First-principles data

| compound | space group | system | method | remark | surface energy σ [J/m^2] |
|---|---|---|---|---|---|
| InGaAs2 | P3m1 | (11-20) surface, 4.1 Å film | PET-OMat-S+D3(BJ) (machine-learned potential) | - | 0.56 |
| matlockite-type BaFCl | P4/nmm | (100) surface, 11.1 Å film | rev-vdW-DF2 | doubtful: it includes the strain energy of another functional's geometry | 0.57 |
| WRuO4 (tungsten ruthenium oxide) | P-42_1m | (1 0 0) surface, 7.1 Å film | PET-OMat-S (machine-learned potential) | - | 1.54 |
| L11 NiCu (11-20) surface | - | 6.2 Å film | GGA-PBE | doubtful: it includes the strain energy of another functional's geometry | 1.96 |
| In2GaP3 (indium gallium phosphide) | Imm2 | (0 1 0) surface, 6.1 Å film | GGA-PBEsol | - | 0.79 |
| anti-CdCl2-type Cs2O (11-20) surface | - | 14.4 Å film | BLYP | - | 0.20 |
| rutile VO2 (1 0 0) surface | - | 6.9 Å film | GGA-PBE | - | 0.54 |
| chalcopyrite-type ZnGeP2 (1 1 0) surface | - | 3.9 Å film | GGA-PBE | - | 0.57 |